DFT results

Cl6FeMnRb2 in Immm
functional: HSE06
sizes of the largest moments within atomic spheres (Mn): 4.44 μB
sizes of the largest moments within atomic spheres (Fe): 3.58 μB

BaZn3Sn3 in R-3m
functional: r²SCAN
quadrupole coupling size (Zn): 10.5 MHz
highest NQR line (Zn): 2.93 MHz
field gradient Vzz (Sn): -15.6 ×10²¹ V/m²
field gradient's asymmetry (Sn): 0.96

Al3Ca in Pmmn
functional: r²SCAN
unscreened plasma energy of free electrons: 4.89 eV
least unscreened plasma energy over polarisations: 2.71 eV
lowest plasmon: 13.29 eV
plasmonic quality −ε1/ε2 at 633 nm: 0.24
sunlight absorbed by an opaque piece: 33 %
daylight through a 10 nm film: 15 %

K3NpO8 in P2_1/c
functional: r²SCAN
largest spin moment within a sphere: 0.33 μB
best other order less best altermagnet: -0.3 meV per magnetic atom

GdLiSSe in R3m
functional: r²SCAN
volume: 22.3 Å³ per atom

Ge2SY3 in Immm
functional: r²SCAN
quadrupole coupling size (S): 0.603 MHz
highest NQR line (S): 0.304 MHz

C10H15N3O8 in P1
functional: r²SCAN+rVV10
electrons per atom (filled shells, N 2p): 3.7
band centre from the valence band top (filled shells, N 2p): -6.48 eV

Al3BaCu2 in Cmcm
functional: r²SCAN
absorption of a small sphere in water (400 to 700 nm): 12 μm²/μm³
absorption of a small sphere in water (700 to 1350 nm): 3.8 μm²/μm³

CeK3Sc3Se8 in R-3m
functional: r²SCAN+rVV10 shifted to the HSE06 gap
refractive index at long wavelengths: 2.42
electronic permittivity: 5.84
refractive index at 589 nm: 2.71
birefringence at long wavelengths: 0.274
birefringence at 589 nm: 0.495
onset of direct absorption at 1 per μm: 2.38 eV

NaBr·H2O in Pmma
functional: r²SCAN+rVV10 shifted to the HSE06 gap
refractive index at long wavelengths: 1.59
electronic permittivity: 2.53
refractive index at 589 nm: 1.61
birefringence at long wavelengths: 0.059
birefringence at 589 nm: 0.063
Abbe number: 41

AgGa4Ge3Sr2 in P-4m2
functional: r²SCAN
colour CIELAB (L*): 81
colour CIELAB (a*): 3
colour CIELAB (b*): 3
colour CIELAB (C*): 4

BaSrSn in Pnma
functional: r²SCAN
nearest neighbours (Sr–Sn): 3.39 Å
nearest neighbours (Ba–Sn): 3.62 Å